According to one-shot HSE06 on r²SCAN+rVV10 orbitals and geometries, a free-standing (110) slab of tetragonal (P42/nmc) ZrO2 with 6 cation layers (both surfaces with 2 × (2 F in place of one O) per 26 Å² cell each, indexed to a 3.6 Å × 3.6 Å × 5.2 Å cell) (remark: not checked against measurements; the bare film is only metastable; it may have no barrier to the lower form; only metastable) has a total-energy change per oxygen atom of the bare film replaced by 2 F, with uptake of HF and release of H2O (exothermic if negative) of -2.593 eV and a change in ionization potential relative to the bare film (from the bulk VBM, averaged over both surfaces) of 0.15 eV.
At the r²SCAN with a full core hole level, an O atom (neighbours Ga at 1.85 Å (which has 4 O), Zn at 1.97 Å (4 O), Zn at 2.10 Å (4 O), In at 2.24 Å (6 O); 3.59 Å from the defect) at an O vacancy (charge 0; the missing O was bonded to 2 In and 2 Zn; nearest metals In at 1.8 Å, In at 1.9 Å, Zn at 2.0 Å, Zn at 2.6 Å and Ga at 3.7 Å) in amorphous In-Ga-Zn oxide (In:Ga:Zn = 5:1:6) (1 eV broadening, energy scale calibrated to ZnO's measured peak) (remark: such values missed their lab check; a learned potential made the glass) shows a X-ray absorption onset E_onset at the O K edge (0.25 Mb criterion) of 532.50 eV, an intensity-weighted mean energy of the O K-edge absorption (528–548 eV) of 538.59 eV, an energy of the 1st of 3 peaks in the oxygen K-edge X-ray absorption spectrum of 535.7 eV, a photon energy of O K-edge absorption peak 2 of 3 of 537.8 eV and an O K-edge XAS peak energy E_peak (3rd of 3) of 545.4 eV.
At the PBEsol ΔSCF on r²SCAN+rVV10 geometries level, an N atom (in C2H6N; bonded to 2 C, and to Ge of the surface) of the adsorbed product of the step Ti(NMe2)4 → Ti(NMe2)3* + NMe2* on pristine p(2×2)-reconstructed Ge(100) with buckled dimers (coverage = 0.78/nm2) (remark: not checked against measurements; the product may have lower forms) shows a N 1s core-electron binding energy shift ΔCEBE relative to N with 2 C and Ti as bonded neighbours in Ti(NMe2)4 vapour of -0.30 eV.
At the rev-vdW-DF2//r²SCAN+rVV10 level, the reaction C2H5* + H* → C2H6(g) (recombinative desorption) at two neighbouring top atoms (N-C2H5 and N-H) on H/GaN(000-1), with the reaction site excluded from the H coverage (fractional H surface coverage 0.75, slab supercell with 1.05 nm² surface area per side) (remark: r2SCAN+rVV10 missed its lab check on barriers; a spin crossing wasn't calculated; its electronic state is in doubt) shows a reaction barrier of 3.86 eV and a barrier for the back reaction of the adsorbed products of 0.19 eV.
At the r²SCAN+rVV10 level, a Cl atom (bonded to Ge; 4.0 Å above the adsorbate-free surface's top heavy atom) of intact adsorbed GeCl4 on (2×2)-O_fcc/Ir(111) at θ_O = 0.25 (coverage = 0.98/nm2) (remark: at best metastable, as a reacted form is lower) shows a Cl–Ge bond length of 2.17 Å.
According to r²SCAN+rVV10, the non-polar Pbcn phase of HfO2 with 3.12% of the cations replaced by Si and 3.12% by Ce (zero stress, one Hf30SiCeO64 special quasirandom structure (SQS)) has an effective coordination number (ECN) of Si of 5.8, an average bond distance of Si to its bonded neighbors of 1.840 Å, an effective coordination number (ECN) of Hf of 5.8, an average bond distance of Hf to its bonded neighbors of 2.080 Å, an effective coordination number (ECN) of Ce of 5.8 and an average bond distance of Ce to its bonded neighbors of 2.217 Å.
At the DD-RSH-CAM level, Pt on Mg's site in MgZn7Se8 (F-43m) (an ordered alloy) shows an emission FWHM at room temperature for hole capture in charge state -1 of 0.28 eV.
According to LAK ΔSCF on r²SCAN geometries, a metal with a share of the trapped electrons at interstitial H (charge -1; with two electrons trapped on metals) in a-In–Ga–Zn–O with cation ratio In:Ga:Zn = 2:3:1 (remark: not checked against measurements; a learned potential made the glass; without the cell's charged background, about 0.2 eV higher per unit of positive charge; some sites may ionize in a larger cell; some sites include a lasting rearrangement of the glass; most sites are probably less stable than at charge +1) has an average Zn 2p binding energy shift for 4 sites occupied by Zn, with respect to the Zn average in the defect-free film of -0.46 eV, a Zn 2p BE shift vs. the defect-free film's Zn mean (lowest of 4 Zn sites) of -0.75 eV and a shift in Zn 2p core-electron binding energy (ΔCEBE) from the Zn average of the film without defects, maximum of 4 zinc sites of 0.14 eV.
According to r²SCAN+rVV10, the band of the Al-O stretch of O bonded to three Al and Hf (mixed with the antisymmetric Al-O stretch of O bonded to three Al and Hf; Hf-O stretch of O bonded to three Al and Hf; one mode per cell) at the reacting site after the step HfCl4 → HfCl3* + Cl* on bare α-Al2O3(0001) (1.4 nm² cell) (remark: other bonds also changed, which the equation doesn't show; the product may have lower forms) has a mean internuclear distance r of the bonds taking part in the stretch of 1.853 Å, a Cartesian IFC between the bonded atoms in the bond direction of 5.9 eV/Å² and a fraction of the band's vibrational character from the assigned motion of 32 %.
According to r²SCAN+rVV10, NO on Cl-terminated Si(111), all top-layer Si dangling bonds capped by Cl (undissociated, 0.87 molecules/nm²) (remark: the gap nearly closes, so it's sensitive to the cell and method; at best metastable, as a reacted form is lower in r2SCAN+rVV10) has a surface preparation energy (distortion to the adsorption geometry) of 0.00 eV, an adsorbate contribution to the deformation energy of 0.00 eV, an adsorbate-slab interaction energy, excluding deformation energies of -0.11 eV, a ΔEc,nl on adsorption (nonlocal dispersion term) of -0.07 eV, a zero-point energy change upon adsorption (ΔZPE) of 0.01 eV and a highest harmonic vibrational frequency of the adsorbate of 1930 cm-1.
At the r²SCAN+rVV10 level, the band of the in-plane vibration of H bonded to three Rh (one mode per cell) at the reacting site before the step C5H5* + H* → CpH (earlier: CpH dissociates at a bond to H) on bare Rh(111) surface (cell area 1.0 nm²) (remark: not checked against measurements) shows an infrared intensity I⊥ (per cell, field perpendicular to the surface plane) of 0.3 km/mol.
At the HSE06 ΔSCF level, a Ga atom (bonded to 3 N at 1.87 Å; 2.4 Å from the defect's centre; 1.7 Å into the Al0.25Ga0.75N from the interface at the Ga face (0001) of GaN) at an N vacancy (charge +3; 1.0 Å into the Al0.25Ga0.75N from the interface at the Ga face (0001) of GaN) in a stack of pseudomorphic Al0.25Ga0.75N on GaN(0001) (remark: atoms' shifts narrowly missed their lab check; one small model of the interface; the alloy is an ordered stand-in; includes this model's interface dipole) shows a Ga 2p core-level shift relative to the mean binding energy inside defect-free GaN of 2.09 eV.
According to LDA on r²SCAN+rVV10 geometries, a shorted capacitor of polar (Pca21) Hf0.5Zr0.5O2 (001) between SrO-ended SrVO3(001) electrodes (8 cation planes thick, ordered alloy, cubic perovskite SrVO3 strained to fit the film, abrupt single-domain model, polarization counted from cubic fluorite) (remark: not checked against measurements; the electrode is strained by up to 6.8%; sensitive to spin) has an out-of-plane electric field in the film (negative when opposite to the polarization) of 4.1 MV/cm.
According to PBEsol, the band of the bend of OH bonded to Ga (one mode per cell) at the reacting site after the step O-SiH2(NEt2)* + H2O → O-SiH2(OH)* + HNEt2 (earlier: SiH2(NEt2)2 binds at O-H and loses NEt2 as HNEt2) on amorphous InGaZnO4 surface model (OH coverage = 6.9 nm⁻²) (cell area 1.2 nm²) (remark: such values missed their lab check in r2SCAN+rVV10; one small patch, and a learned potential made the glass; the product may have lower forms) has a harmonic wavenumber of 825 cm-1.
According to HSE06 on r²SCAN+rVV10 geometries, antipolar o-ZrO2 (Pbca) with 12.5% Y cation substitution compensated by 3.12% vacancies on the O sublattice (in-plane lattice fixed to the polar phase's (111) plane at 0% biaxial strain, most stable orientation of this phase, one Zr28Y4O62 special quasirandom structure) (remark: not checked against measurements; a more distorted form of the stress-free polar phase is lower) has a ΔE vs. polar Pca21 film of -15.4 meV per formula unit.
According to HSE06, Ni substituting for Ge (NiGe) in rutile GeO2 (P42/mnm, tetragonal) (-2 charge state, total spin 1, close to D2h) has a total germanium spin population of 0.01 electrons, a total nickel spin population of 1.74 electrons and a total oxygen spin population of 0.25 electrons.
At the r²SCAN+rVV10 level, the reaction O-Ti(OEt)3* + H2O → O-Ti(OH)(OEt)2* + EtOH (co-reactant's ligand exchange; following O-H* + Ti(OEt)4 → O-Ti(OEt)3* + EtOH; the grafted Ti is bonded to one O of the surface) on α-cristobalite SiO2(101) surface with 4.9 single silanol groups/nm² (1.63 nm² supercell) (remark: charges from the smooth valence density) shows a Bader charge on the reacting Ti atom in the transition state of 2.29 e.
According to LAK on r²SCAN geometries, an O atom (bonded to 2 Ga and 1 Zn; 3.01 Å from the defect) at an O vacancy (charge +2; the missing O was bonded to 2 Ga and 1 Zn; nearest metals Ga at 1.8 Å, Zn at 2.4 Å, Ga at 2.5 Å, Ga at 3.2 Å and Ga at 3.5 Å) in amorphous GaZnO_x (Ga/Zn = 5/1) (remark: such values missed their lab check; a learned potential made the glass) has a ¹⁷O quadrupolar coupling constant C_Q of -5.46 MHz.
According to ωB97M-V/SMD//B3LYP-D4, the Si-Si cleavage reaction between F⁻(aq) and the SiF3-SiH2F cluster model of silicon (3 additional explicit water molecules, 1 M etchant, associative mechanism) (remark: this method missed its lab check; rough, as its top isn't a saddle) has an activation free energy at 25 °C (largest rise from the reactants or any earlier minimum) of 76.7 kJ/mol, a decadic logarithm of the Eyring–Polanyi rate per bond in s⁻¹ at 25 °C with etchant at 1 mol dm⁻³ of -0.6 and a decimal logarithm of the second-order Eyring rate coefficient per bond in dm³ mol⁻¹ s⁻¹ at 25 °C and infinite dilution of 6.2.
At the HSE06 on r²SCAN geometries level, a Ga atom (bonded to 4 O; 3.56 Å from the defect) at an O vacancy (charge +2; the missing O was bonded to 3 In and 1 Ga; nearest metals In at 2.4 Å, In at 2.5 Å, In at 2.5 Å, Ga at 2.5 Å and Ga at 3.2 Å) in amorphous In-Ga-Zn oxide (In:Ga:Zn = 1:4:1) (remark: such values missed their lab check; a learned potential made the glass; includes a lasting rearrangement of the glass; the sign means little, as η is near 1) shows a C_Q(⁷¹Ga) of -18.9 MHz.
At the PBE0-D3(BJ) on r²SCAN+rVV10 geometries level, the reaction Si-CH3 + HBr → Si-Br + CH4 of one molecule with one Si-CH3 bond in organosilicate glass (SiCOH) with one methyl group to three Si (modelled as Si30C10O55H30) (at one 1.83 Å bond picked as typical, with the attacked Si bonded to 3 O and 1 C, and the leaving C to 3 H and 1 Si at angles of 110°, 110° and 112° to the bond) (remark: not checked against measurements; the glass is a bond-switching model) shows a pre-reaction complex (PRC) formation energy from the free gas molecule and the empty glass host of 0.07 eV.
At the PBEsol on HSE06 geometries level, Al substituting for Si next to Y substituting for Hf (AlSi–YHf) in HfSiO4 (I41/amd, tetragonal) (charge -1, spin 1/2, about Cs symmetry, nucleus: O with 1 Si at 1.63 Å and 2 Hf at 2.11 to 2.29 Å, 2.73 Å from the atom with the most spin, mean of 2 alike) shows a ¹⁷O isotropic hyperfine coupling constant of -3.54 MHz, a ¹⁷O anisotropic hfi parameter (A∥ − a)/2 of -7.57 MHz, a ¹⁷O quadrupolar coupling constant CQ of 2.44 MHz and a local spin population from Voronoi analysis of 0.046 electrons.
At the HSE06 level, an added Al atom (bonded to 5 O at 1.80 to 2.05 Å; 3.1 Å into the amorphous In2O3 from the interface) at Al on In's site with added H (charge +1; 3.5 Å into the amorphous In2O3 from the interface) in a stack of amorphous HfO2/amorphous In2O3 heterostructure (remark: one small model of the interface; includes a wider rearrangement of the stack) shows a q_Al (IAO, ground state) of 1.23 e.
At the HSE06 (relaxed in HSE06) level, Cl on O's site in amorphous In-Zn oxide (In:Zn = 2:1) (at an O site originally bonded to In at 2.11 Å, In at 2.14 Å, In at 2.16 Å, Zn at 2.39 Å) (remark: a learned potential made the glass; not checked against measurements; one site in one model) shows a Fermi level, counted upwards from the conduction band minimum, at which the ion takes two electrons and parts into a neutral O vacancy and a distant ion (charge +1) of 0.91 eV.